DFT results

wurtzite GaN [P6_3mc], defect pair of Si at the Ga position and interstitial F, charge 0, Cs symmetry, atom: the defect's Si, with 1 F and 4 N as neighbours by r2SCAN meta-GGA (remark: further local modes may be missing) => on-site force constant along the stiffest axis (all other atoms fixed) 26.4 eV/Å², second-largest eigenvalue of the single-atom Hessian (all other atoms frozen) 25.3 eV/Å², smallest eigenvalue of the on-site force-constant matrix with all other atoms held fixed 24.5 eV/Å²
cluster of 6 Ta atoms on the clean β-Si3N4(0001) surface, unreacted with the surface by HSE06+D3(BJ)//r2SCAN+rVV10 (remark: the same calculation in r2SCAN+rVV10 missed its lab check; an atom lies within the surface; rests on an intact structure that is metastable against reacting with the surface; the surface is metastable, as it has a lower form; the flat form isn't level) => energy change on going from the flat-lying to the heaped or upright form 0.44 eV
Si-C bond rupture in the Si(OH)3-C6H5 model cluster by acid hydrolysis with H3O⁺(aq), representing a pristine or plasma-processed low-k film, 3 further explicit waters, etchant at 1 mol/L, direct path with no adduct by B3LYP-D4/C-PCM (remark: this method missed its lab check; probably too high, as the hydronium must stay beside the bond) => G(top) − G(bottom) at 25 °C for the two points that set the ωB97M-V barrier 115.0 kJ/mol
Al1 Sc1 [Pm-3m], unsupported (100) film with a thickness of 1.86 nm, made, 11 atomic layers, both faces Al-terminated, 300 K, current along [010] by r2SCAN meta-GGA (remark: not checked against measurements) => ballistic-limit G/W (chemical potential shift Δμ = -0.2 eV) 10.1 G₀/nm, ballistic-limit G/W (chemical potential shift Δμ = -0.1 eV) 9.66 G₀/nm, ballistic-limit G/W (chemical potential shift Δμ = +0.1 eV) 8.19 G₀/nm, ballistic-limit G/W (chemical potential shift Δμ = +0.2 eV) 8.19 G₀/nm
slab of Si(110) whose top-layer atoms are each capped with one H, etch step (*Si)(*SiH)2Si(OCH3) + H2O(g) → (*Si)(*SiH)Si(OCH3)(OH) + *SiH2 (H2O breaking the Si-Si chain bond), 1.25 nm² cell by transition-state theory on rev-vdW-DF2//r2SCAN+rVV10 (remark: r2SCAN+rVV10 missed its lab check on barriers) => log base 10 of the number of barrier crossings per second per open site from the gas at 25 °C and 1 Torr -26.6, log base 10 of the number of barrier crossings per second per open site from the gas at 250 °C and 1 Torr -14.2, log base 10 of the number of barrier crossings per second per open site from the gas at 600 °C and 1 Torr -7.5, log10(k/s⁻¹) for barrier crossing from the adsorbed state at 25 °C -19.7
hydroxylated monoclinic ZrO2(-111) surface (4.5 bridging OH/nm²), N atom (bonded to 2 H and N; donating an H bond to O) of intact adsorbed N2H4, coverage 0.75 per nm² by r2SCAN ΔSCF on r2SCAN+rVV10 geometries (remark: not checked against measurements) => ΔBE(N 1s) vs. N bonded to 2 H and N in N2H4(g) -0.99 eV, initial-state contribution to the N 1s core-level shift relative to N bonded to 2 H and N in gas-phase N2H4 0.65 eV, final-state contribution to the N 1s core-level shift relative to N bonded to 2 H and N in gas-phase N2H4 -1.64 eV
Ga-Zn-O in the amorphous phase (Ga:Zn at. ratio 1:1), O atom (bonded to 2 Ga; to 2 Ga and 1 Zn without the defect; 3.23 Å from the defect) at an O vacancy (charge +2; the missing O was bonded to 2 Ga and 1 Zn; nearest metals Zn at 2.0 Å, Ga at 2.2 Å, Ga at 2.9 Å, Zn at 3.3 Å and Ga at 3.5 Å) by r2SCAN meta-GGA (remark: such values missed their lab check; a learned potential made the glass; the sign means little, as η is near 1) => ¹⁷O quadrupolar coupling constant C_Q 4.21 MHz, quadrupole asymmetry parameter η 0.96
Zr(cyclo[CCHCHCHCH])CpCl2 adsorbed on Si-terminated ZrSi2(021) (axes c < a < b) by rev-vdW-DF2 => nearest surface Si distance from adsorbate C 1.91 angstrom, nearest surface Zr distance from adsorbate C 2.62 angstrom, nearest surface Zr distance from adsorbate Cl 2.97 angstrom, largest Zr-C bond length inside the adsorbate 2.55 angstrom, maximum C–C bond distance in the adsorbate 1.45 angstrom, Zr-Cl bond length of the adsorbed species 2.48 angstrom
hydroxylated hexagonal La2O3(0001), with 10.0 OH per nm², F atom (bonded to 3 La of the surface) of reacted XeF2 (split into Xe (with no bond to the surface) and 2 × F (on La)), coverage 0.83 per nm² by HSE06 ΔSCF on r2SCAN+rVV10 geometries (remark: not checked against measurements; one of several forms of this termination; the surface is metastable, as it has a lower form; other products may be lower; a little less sure, as it converged slowly) => F 1s binding energy shift relative to F bonded to Xe in gas-phase XeF2 -3.88 eV
Ru self-diffusion along the coincidence interface of Ru(0001) with Al-terminated α-Al2O3(0001), matched at 3:1 surface cells, rotated by 30°, Al2O3 strained by -1.6% and -1.6% by RPBE (remark: the same calculation in r2SCAN missed its lab check; an idealized interface; not relaxed in its magnetic state; the cell's two interfaces act on each other across the thin layer) => v_Ru migration energy, [2-1-10] direction 2.18 eV, v_Ru migration energy, [01-10] direction 2.18 eV
amorphous In-Ga-Zn-O (In:Ga:Zn = 2:3:1), 11 O atoms (those within 4 Å of the defect) at an O vacancy (charge +2; the missing O was bonded to 1 In, 2 Ga and 1 Zn; nearest metals In at 2.0 Å, Ga at 2.0 Å, Zn at 2.2 Å, Ga at 2.4 Å and Ga at 3.4 Å) by r2SCAN meta-GGA (remark: not checked against measurements; a learned potential made the glass; includes a lasting rearrangement of the glass; without the cell's charged background, about 0.2 eV higher per unit of positive charge) => average defect-induced change in the initial-state O 1s binding energy of the same atoms 0.05 eV
a-Nb2O5, one Kr atom, at one cell's bottleneck, in a ring of 6 Nb and 6 O atoms, centred 1.84 Å from the nearest atom of the undisturbed glass, closest contact Kr to O 2.70 Å, at the transition state by r2SCAN+rVV10 (remark: a learned potential made the glass) => Bader charge on Kr 0.03 e, largest single-atom displacement of the glass network 0.92 angstrom, glass-network distortion energy ΔE_dist 1.26 eV
amorphous In-Ga oxide (In:Ga = 1:2), In atom (bonded to 5 O; 3.80 Å from the defect) at interstitial H (charge -1; as H on metal; nearest metals Ga at 1.5 Å, Ga at 2.8 Å, Ga at 3.0 Å, Ga at 3.3 Å and In at 3.4 Å) by r2SCAN meta-GGA (remark: such values missed their lab check, which had only other elements; a learned potential made the glass; usually not the lowest form at this charge) => ¹¹⁵In quadrupole coupling C_Q (eQV_zz/h) -242 MHz, quadrupole asymmetry parameter η 0.44
In-Zn-O in the amorphous phase (In:Zn at. ratio 1:1), O atom (bonded to 2 In and 1 Zn; to 3 In and 1 Zn without the defect; 3.60 Å from the defect) at interstitial H (charge -1; as a hydroxyl; nearest metals Zn at 2.4 Å, Zn at 2.5 Å, Zn at 2.6 Å, Zn at 2.8 Å and In at 3.3 Å) by r2SCAN meta-GGA (remark: not checked against measurements; a learned potential made the glass; it may ionize in a larger cell; metals trap two of the electrons, and in HSE06 such forms are almost never as stable as charge +1; without the cell's charged background, about 0.2 eV higher per unit of positive charge; with the core hole its sign may differ) => O 1s XPS binding energy shift (initial-state approximation) referenced to the mean of all O sites in the defect-free film -0.24 eV, initial-state ΔBE(O 1s) vs. the same atom without the defect 0.11 eV
Hf1 O4 Si1 [I4_1/amd], defect pair of B at the Si position and interstitial H, charge +1, spin 1/2, about C1 symmetry, nucleus: O with 1 B at 1.41 Å and 2 Hf at 2.17 to 2.28 Å, 2.44 Å from the atom with the most spin by DD-PBE0 on HSE06 geometries => isotropic hyperfine parameter a for ¹⁷O -7.79 MHz, A_dip(¹⁷O) (A∥ = A_iso + 2A_dip) -11.5 MHz, eQV_zz/h at the ¹⁷O nucleus -4.30 MHz, ∫(ρ↑ − ρ↓) dV over the atom's Voronoi cell 0.064 electrons
an extra W atom in amorphous Si3N4, Fermi level at mid-gap by r2SCAN meta-GGA (remark: not checked against measurements; a learned potential made the glass; no lower charge was tried; the guest binds to a flaw of the glass in some cells) => energetically favoured charge state 0.00 e